monoclinic HfO₂ [P2₁/c, No. 14], Nb_Hf-Y_Hf, charge -1, spin 1/2, about C1 symmetry, nucleus: O with 3 Hf at 2.10 to 2.28 Å and 1 Nb at 2.22 Å, 2.22 Å from the atom with the most spin
functional: PBEsol on HSE06 geometries
isotropic ¹⁷O hyperfine coupling a: 0.96 MHz
axial ¹⁷O hyperfine coupling b (A∥ = a + 2b): -3.42 MHz
net spin on the atom (in its Voronoi cell): 0.034 electrons

hydroxylated alpha-Al₂O₃ (0001) carrying 15.3 × 10¹⁴ bridging OH/cm², band of the C-H stretch of CH2 bonded to two C (the lower in wavenumber of 2 such; one mode per cell) at the reacting site after the step Ru(chd)(CO)3 → Ru(chd)(CO)2* + CO (chd = 1,3-cyclohexadiene), in-plane cell area of 1.4 nm²
functional: rev-vdW-DF2
remark: not checked against measurements; the product may have lower forms
infrared intensity (per cell, field normal to the surface): 2.1 km/mol

single Ta atom adsorbed on the W(110) surface at a biaxial tensile strain of 3%
functional: transition-state theory on PBEsol with r2SCAN+rVV10's prefactor
remark: not checked against measurements
rate per path of hopping in the easiest direction (25 °C): 0.024 s⁻¹
rate per path of hopping in the easiest direction (100 °C): 14 s⁻¹
rate per path of hopping in the easiest direction (250 °C): 20000 s⁻¹
rate per path of hopping in the easiest direction (400 °C): 1.1e+06 s⁻¹

amorphous InGaZnO₄ surface carrying 6.9 × 10¹⁴ OH/cm², band of the O-H stretch of hydrogen-bonded OH bonded to Ga and In (the lower in wavenumber of 2 such; one mode per cell) at the reacting site before the step O-H* + O-SiH2(NEt2)* → (O)2SiH2* + HNEt2 (earlier: SiH2(NEt2)2 binds at O-H and loses NEt2 as HNEt2), in-plane cell area of 1.2 nm²
functional: r2SCAN+rVV10
remark: one small patch, and a learned potential made the glass
mean length of the stretching bonds: 0.989 Å
Cartesian force constant between the bond's two atoms (along the bond): 37.3 eV/Å²
hydrogen-bond length from H to N: 1.96 Å

amorphous SiO2 with 4.1 OH per nm², etch step (*O)3Si(OH) + HF(g) → (*O)3SiF + H2O(g) (HF replacing OH), at a site where one Si atom starts bonded to O at 1.60, O at 1.63, O at 1.64, O at 1.64 Å, 1.45 nm² cell
functional: HSE06-D3(BJ)//r2SCAN+rVV10
remark: r2SCAN+rVV10 missed its lab check on barriers; one patch of a glass that a learned potential made; one site of one small amorphous model; the surface is metastable, as it has a lower form
activation barrier (from the adsorbed state): 1.36 eV

wurtzite AlN [P6₃mc, No. 186], B_Al-S_N, charge 0, spin 1/2, about Cs symmetry, nucleus: Al with 4 N at 1.86 to 1.90 Å, 4.81 Å from the atom with the most spin, mean of 2 alike
functional: r2SCAN on HSE06 geometries
remark: this charge is never the stable one; the isotropic part lacks core polarization
isotropic ²⁷Al hyperfine coupling a: 21.0 MHz
axial ²⁷Al hyperfine coupling b (A∥ = a + 2b): 0.86 MHz

c-Si, Pt_Si-S_Si, q = -1, S = 1/2, approximate Cs symmetry
functional: PBEsol on HSE06 geometries
remark: this charge is never the stable one
net spin on all the Pt atoms: 0.17 electrons
net spin on all the S atoms: 0.02 electrons
net spin on all the Si atoms: 0.81 electrons

Sr and Zr co-doped wurtzite AlN (4.17% and 4.17% of cation sites, respectively), cell relaxed to zero stress, single Al₄₄Sr₂Zr₂N₄₈ SQS, all units switched together via the layered hexagonal phase
functional: r2SCAN+rVV10
remark: not checked against measurements
switching barrier: 239.5 meV per formula unit
energy of the reversed state relative to the start, with the dopants left in place: 12.9 meV per formula unit
spontaneous polarization (half the charge switched along c): 128.0 μC/cm²